Simulation summary

Crystal  Space group  System  Functional  Result
BaSrO4  Cmmm  +0.5% biaxial strain in the (100) plane  r2SCAN  longest distance from Sr to its first shell of neighbours 2.726 Å; strain normal to the (100) plane -0.263 %
Sr2Li2HfSe5  C2/m  -1% biaxial strain in the (001) plane  HSE06  longest distance from Sr to its first shell of neighbours 3.310 Å; strain normal to the (001) plane 0.827 %
SrZn2O3  Immm  -1.5% biaxial strain in the (001) plane  PBEsol  longest distance from Sr to its first shell of neighbours 2.652 Å; strain normal to the (001) plane 1.252 %
SrCa3Te2S2  Cmmm  +1.5% biaxial strain in the (001) plane  r2SCAN  longest distance from Sr to its first shell of neighbours 3.217 Å; strain normal to the (001) plane -0.860 %